Computed values

Within r2SCAN, monoclinic CuN2NiSr2 [P21/c] is found to have a G of 36 GPa and a Young's modulus of 94 GPa.
Within r2SCAN, ZrNiH3 [Cmcm] is found to have a G of 74 GPa and a Young's modulus of 192 GPa.
Within r2SCAN+U, rhombohedral Cl2Ni7O18Te6 [R-3] is found to have a G of 22 GPa and a Young's modulus of 59 GPa.
Within r2SCAN+rVV10, Cs2SiCl6 [Fm-3m] is found to have a G of 8 GPa and a Young's modulus of 21 GPa.
Within r2SCAN, Ni2In-type Rb2S [P63/mmc] is found to have a G of 8 GPa and a Young's modulus of 22 GPa.
orthorhombic palladium phosphide sulfide [Pbcn] was studied in r2SCAN+rVV10, where its G equals 33 GPa and its Young's modulus equals 85 GPa.
Within r2SCAN, LuCoGa5 [P4/mmm] is found to have a G of 61.1 GPa and a Young's modulus of 153 GPa.
trigonal AlCaSi2 [P-3m1] was studied in r2SCAN, where its G equals 40 GPa and its Young's modulus equals 99 GPa.
Within r2SCAN+U, Ga2VO4 [Imma] is found to have a G of 83 GPa and a Young's modulus of 220 GPa.
Within r2SCAN, orthorhombic Ca2N3P [Cmce] is found to have a G of 77 GPa and a Young's modulus of 192 GPa.
Within r2SCAN+rVV10, rhombohedral calcium nitride [R-3c] is found to have a G of 41 GPa and a Young's modulus of 106 GPa.
Na2Zn2Si2O7 [Ama2] was studied in r2SCAN, where its G equals 41 GPa and its Young's modulus equals 103 GPa.